Ni11SbGe4S16 (space group I-4m2) was studied in r²SCAN+SOC, where its DOS near EF (about ±0.4 eV) equals 0.727 states/eV per atom.
Ti7VC2N6 (space group P1) was studied in DFT-HSE06, where its DOS near EF (about ±0.4 eV) equals 0.321 states/eV per atom.
Sr2AuCu3Sn4 (space group C222) was studied in DFT-r2SCAN, where its DOS near EF (about ±0.4 eV) equals 0.385 states/eV per atom.
Within DFT-HSE06, Zr4GaN2S (space group P-6m2) is found to have a DOS near EF (about ±0.4 eV) of 0.338 states/eV per atom.
The V_Ge (q = 0) defect (site 3 of 3) in Sn2Si6C5Ge3 (space group Pm) (32-atom cell) was studied in DFT-r2SCAN, where its DOS near EF (about ±0.4 eV) equals 0.142 states/eV per atom.
The H_i (q = 0) defect in ScSeS (space group C2/m) (36-atom cell) was studied in DFT-PBEsol, where its DOS near EF (about ±0.4 eV) equals 0.146 states/eV per atom.
Within DFT-r2SCAN, the V_Au (q = 0) defect in Ni-Au-Sn compound Ni2AuSn2 (space group P3m1) (30-atom cell) is found to have a DOS near EF (about ±0.4 eV) of 0.402 states/eV per atom.
Within MS-B86bl, the Pt-Pd-Cu compound Pt6Pd2Cu (space group P-6m2) is found to have a DOS near EF (about ±0.4 eV) of 1.251 states/eV per atom.
the Co-Ni-Cu compound CoNiCu2 (space group P-6m2) was studied in WC, where its DOS near EF (about ±0.4 eV) equals 1.057 states/eV per atom, its spin polarization P close to the Fermi level equals -40.80 % and its maximum atom-resolved spin moment equals 1.605 μ_B.
the magnesium lanthanum copper silicide MgLaCu2Si2 (space group C2/m) was studied in DFT-HSE06, where its DOS near EF (about ±0.4 eV) equals 0.294 states/eV per atom.
Within DFT-r2SCAN, a neutral Hf vacancy in Sc4HfN4 (space group R-3m) (36-atom cell) is found to have a DOS near EF (about ±0.4 eV) of 0.297 states/eV per atom.
In substituting for Mg (9-fold site) in Ba3CaMg4 (space group P4/mmm) (1 in 16) was studied in rVV10, where its DOS near EF (about ±0.4 eV) equals 0.938 states/eV per atom.